First-principles data

Compound; Space group; System; Functional; Result
Ra2Ge; Fm-3m; -; r2SCAN; atomic volume 47 A^3/atom
Ba2Bi2O5; P21/c; (100) surface; r2SCAN; ionization energy 5.0 eV
TiWCu; P4/nmm; -; PBEsol; bulk modulus K 198 GPa
Y2GeAs; Cmcm; species: O2; r²SCAN+rVV10; "exothermicity of the O2 uptake reaction 10.72 eV per molecule; O2 uptake by weight in the first reaction step 1.8 %"